Simulation summary

Q: What does DFT-r2SCAN give for SrPdGeO5 (C2/c, #15)?
A: The electron mass (at 10° from the normal to the bc plane) is 0.61 m_e, the electron mass (along b) is 0.90 m_e and the electron mass (at 10° from c) is 3.9 m_e.

Task: estimate the r2SCAN+rVV10 result for KAgBaCl4 (P2_1/m, #11).
Answer: electron mass (at 14° from c) 0.47 m_e, electron mass (along b) 0.48 m_e and electron mass (at 14° from the normal to the bc plane) 0.57 m_e

Q: What does r2SCAN+rVV10 give for RbTlPu2Cl8 (P2/m, #10)?
A: The electron mass (along b) is 30 m_e.

Q: What does r2SCAN+rVV10 give for In2Ta3Cl9 (C2/m)?
A: The electron mass (at 13° from the normal to the ab plane) is 3.2 m_e, the electron mass (along b) is 4.3 m_e and the electron mass (at 13° from a) is 5.3 m_e.